Computed values

H_i near the SiO2/Si-strained Si0.5Ge0.5(001) interface, 4.0 Å inside the Si0.5Ge0.5 from interface no. 2, bonded to 2 Si for the +1 charge state, to 1 Si for the -1 charge state / TASK (remark: one site in one model; a metastable level in HSE06; the same calculation in HSE06 missed its lab check) / thermodynamic charge-state transition energy (0/-1) from the valence band top of Si0.5Ge0.5: 0.10 eV